DFT results

- NbOBrCl in C2: a switching path (energies and Berry phases in r2SCAN+rVV10) intrinsic coercive electric field E<sub>c</sub> 1.2 MV/cm